formula & case & theory & remark & solute segregation energy, referenced to a substitutional site in bulk RuAl (negative values favour segregation) [eV] \\
\hline
P substituting for Al at the Σ9 (221)[1-10] symmetric tilt grain boundary in CsCl-type RuAl & substituting for Al 1.7 Å from the boundary plane, one solute atom per 0.80 nm² & r²SCAN & not checked against measurements & 0.35 \\
Cl substituting for Ru at the metastable form of the coincidence interface of RuAl(110) with O-terminated α-quartz SiO2(0001) & substituting for Ru on the interface plane, one solute atom per 1.26 nm², matched at 10:6 surface cells, rotated by 0°, SiO2 strained by 1.1% and -1% & r²SCAN & not checked against measurements; an idealized interface, with no sites tried inside the SiO2; the partner has distorted; the clean interface may be only metastable; a lower, rearranged form isn't counted; the host has moments that may be an artifact; the interface was relaxed in a higher electronic state; the solute relaxes over 1 Å off that site & -4.22 \\
Si substituting for Al at the coincidence interface of RuAl(110) with Si-terminated 3C-SiC(111) & substitution at the most compressed Al site, coverage one solute per 1.64 nm², 13 and 20 surface cells matched, relative rotation 16.1°, SiC strained 0.8% and -1.3% & r²SCAN & not checked against measurements; an idealized interface, with no sites tried inside the SiC; the host has moments that may be an artifact & 0.02 \\
S substituting for Ru at the coincidence interface of RuAl(110) with Ti-terminated TiN(111) & substituting on the most compressed Ru site, one solute atom per 1.64 nm², matched at 13:21 surface cells, rotated by 11.3°, TiN strained by 1.7% and -1.2% & r²SCAN & not checked against measurements; an idealized interface, with no sites tried inside the TiN & -0.36 \\